First-principles data

ωB97M-V//ωB97X-D3(BJ) run on gaseous Nb(NtBu)F2⁻, anion of: (tert-butylimido)difluoroniobium finished: ground-state spin multiplicity = 1
ωB97M-V//ωB97X-D3(BJ) run on gaseous RuF(CO)⁺, cation of: carbonylfluororuthenium (remark: a ground state's spin is unsure) finished: ground-state spin multiplicity = 3
ωB97M-V//ωB97X-D3(BJ) run on gaseous TaCl3⁻, anion of: tantalum trichloride (remark: a ground state's spin is unsure) finished: ground-state spin multiplicity = 4
ωB97M-V//ωB97X-D3(BJ) run on gaseous Ti(NMe2)3⁺, cation of: tris(dimethylamido)titanium finished: ground-state spin multiplicity = 1
ωB97M-V//ωB97X-D3(BJ) run on gaseous V(OH)⁻, anion of: hydroxovanadium finished: ground-state spin multiplicity = 4
ωB97M-V//ωB97X-D3(BJ) run on gaseous VO(OiPr)2⁻, anion of: diisopropoxooxovanadium finished: ground-state spin multiplicity = 3
ωB97M-V//ωB97X-D3(BJ) run on gaseous Ir(EtCp)⁻, anion of: (ethylcyclopentadienyl)iridium finished: ground-state spin multiplicity = 4
ωB97M-V//ωB97X-D3(BJ) run on gaseous Ta(NtBu)(NEt2)⁻, anion of: (tert-butylimido)(diethylamido)tantalum finished: ground-state spin multiplicity = 2
ωB97M-V//ωB97X-D3(BJ) run on gaseous Hf(NCO)2⁻, anion of: bis(isocyanato)hafnium finished: ground-state spin multiplicity = 2
ωB97M-V//ωB97X-D3(BJ) run on gaseous HfF(NH3), name: amminefluorohafnium finished: ground-state spin multiplicity = 2
ωB97M-V//ωB97X-D3(BJ) run on gaseous WF(NH2)⁻, anion of: amidofluorotungsten finished: ground-state spin multiplicity = 4
ωB97M-V//ωB97X-D3(BJ) run on gaseous B(NH2), name: amidoboron finished: ground-state spin multiplicity = 1
ωB97M-V//ωB97X-D3(BJ) run on gaseous MoF3Cl, name: chlorotrifluoromolybdenum finished: ground-state spin multiplicity = 3
ωB97M-V//ωB97X-D3(BJ) run on gaseous SnH(SiH3), name: hydrido(silyl)tin finished: ground-state spin multiplicity = 1
ωB97M-V//ωB97X-D3(BJ) run on gaseous Rh(acac)⁺, cation of: (acetylacetonato)rhodium finished: ground-state spin multiplicity = 2
ωB97M-V//ωB97X-D3(BJ) run on gaseous MoMe(CO)⁺, cation of: carbonyl(methyl)molybdenum finished: ground-state spin multiplicity = 5